Computed values

## Co1 Ti4 (100) surface (I4/m), 10.5 Å slab
BEEF-vdW results
remark: doubtful: it includes the strain energy of another functional's geometry
surface energy: 2.1 J/m²